Computed values

We ran DD-RSH-CAM on Na on Al's site in In3AlAs4 (P-43m) (an ordered alloy) (remark: may be too deep; not converged with the cell's size; a charge may not be stable) and found that its full width at half maximum of the emission band at 300 K for electron capture at charge -1 is 0.26 eV. When a titanium interstitial defect in CuAu-ordered Ga0.5Al0.5As (P-4m2) (alloy with an ordered atomic arrangement) is calculated with DD-RSH-CAM (remark: a lower state may be missing; a less sure level; this method missed its lab check on levels), the full width at half maximum of the emission band at 300 K for electron capture at charge +2 is 0.22 eV. When a silver interstitial defect in rutile (titanium(IV) oxide) is calculated with DD-RSH-CAM (remark: a lower state may be missing; the guest may have taken a host atom's site; this method missed its lab check on levels), the full width at half maximum of the emission band at 300 K for electron capture at charge +2 is 0.66 eV. We ran DD-RSH-CAM on Pd on Mg's site in MgO (Fm-3m) and found that its full width at half maximum of the emission band at 300 K for electron capture at charge +1 is 0.93 eV. When a ruthenium-on-tantalum substitution in anosovite-type tritantalum pentanitride (8f Wyckoff site, 6 N neighbours, mean distance 2.09 Å) is calculated with DD-RSH-CAM, the luminescence band width at 300 K for capture of a hole by the defect with charge -1 is 0.45 eV. We ran HSE06 on a tin-on-carbon substitution in 4H-carborundum (lattice site of multiplicity 2 and Wyckoff letter b, bonded to 4 Si, bond lengths averaging 1.88 Å) and found that its full width at half maximum of the emission band at 300 K for electron capture at charge +1 is 0.44 eV. We ran DD-RSH-CAM on interstitial Ti in zinc-blende AlAs (F-43m) (remark: a lower state may be missing; this method missed its lab check on levels) and found that its full width at half maximum of the emission band at 300 K for electron capture at charge +2 is 0.24 eV. When a silicon-on-lithium substitution in LiNbO3-type lithium metatantalate is calculated with DD-RSH-CAM, the luminescence band width at 300 K for capture of a hole by the defect with charge +2 is 0.60 eV. When a vanadium-on-lanthanum substitution in hexagonal lanthanum sesquioxide is calculated with DD-RSH-CAM (remark: this method missed its lab check on levels), the luminescence band width at 300 K for capture of a hole by the defect with charge 0 is 0.84 eV. When K on Si's site in β-Si3N4 (P63/m) is calculated with HSE06, the full width at half maximum of the emission band at 300 K for electron capture at charge -2 is 0.70 eV. When a silicon-on-yttrium substitution in YAG (yttrium aluminium garnet) is calculated with DD-RSH-CAM (remark: a charge may not be stable; this method missed its lab check on levels), the luminescence band width at 300 K for capture of a hole by the defect with charge 0 is 1.02 eV. When a silicon interstitial defect in zinc-blende aluminium antimonide is calculated with DD-RSH-CAM (remark: a lower state may be missing; a charge may not be stable; this method missed its lab check on levels), the luminescence band width at 300 K for capture of a hole by the defect with charge 0 is 0.29 eV. We ran DD-RSH-CAM on Fe on B's site in h-BN (P63/mmc) (remark: this method missed its lab check on levels) and found that its luminescence band width at 300 K for capture of a hole by the defect with charge -1 is 0.61 eV. When a boron interstitial defect in ordered In0.125Al0.875N (Cm) (alloy with an ordered atomic arrangement) is calculated with DD-RSH-CAM (remark: a lower state may be missing; this method missed its lab check on levels), the luminescence band width at 300 K for capture of a hole by the defect with charge +2 is 0.85 eV. We ran DD-RSH-CAM on a copper interstitial defect in rhombohedral barium metatitanate (R3m) (remark: a lower state may be missing; this method missed its lab check on levels) and found that its luminescence band width at 300 K for capture of a hole by the defect with charge +1 is 0.80 eV. When a zinc interstitial defect in trigonal lithium metaniobate is calculated with DD-RSH-CAM (remark: a lower state may be missing; the guest may have taken a host atom's site; this method missed its lab check on levels), the luminescence band width at 300 K for capture of a hole by the defect with charge +1 is 0.73 eV. We ran DD-RSH-CAM on a bismuth-on-aluminum substitution in α-aluminum(III) oxide (R-3c) (remark: a charge may not be stable) and found that its full width at half maximum of the emission band at 300 K for electron capture at charge +1 is 0.85 eV. We ran DD-RSH-CAM on Ag on Cd's site in zinc-blende CdS (F-43m) (remark: a charge may not be stable; a lower state may be missing; this method missed its lab check on levels) and found that its full width at half maximum of the emission band at 300 K for electron capture at charge 0 is 0.30 eV. We ran DD-RSH-CAM on Ru on W's site in 2H-WS2 (P63/mmc) and found that its full width at half maximum of the emission band at 300 K for electron capture at charge +1 is 0.24 eV. When a platinum-on-zirconium substitution in ferroelectric orthorhombic zirconium(IV) oxide is calculated with DD-RSH-CAM (remark: a charge may not be stable), the luminescence band width at 300 K for capture of a hole by the defect with charge -1 is 0.81 eV. We ran DD-RSH-CAM on Mg on Al's site in alpha-AlF3 (R-3c) (remark: a lower state may be missing; this method missed its lab check on levels) and found that its full width at half maximum of the emission band at 300 K for electron capture at charge 0 is 1.02 eV. We ran HSE06 on a chlorine interstitial defect in cubic boron monoarsenide (remark: a lower state may be missing; not converged with the cell's size; this method missed its lab check on levels) and found that its luminescence band width at 300 K for capture of a hole by the defect with charge -1 is 0.26 eV. We ran HSE06 on a chlorine-on-oxygen substitution in bixbyite dysprosium sesquioxide (remark: a lower state may be missing; this method missed its lab check on levels) and found that its luminescence band width at 300 K for capture of a hole by the defect with charge 0 is 0.63 eV. When a sodium-on-gallium substitution in wurtzite gallium mononitride (P63mc) is calculated with HSE06, the full width at half maximum of the emission band at 300 K for electron capture at charge -1 is 0.43 eV.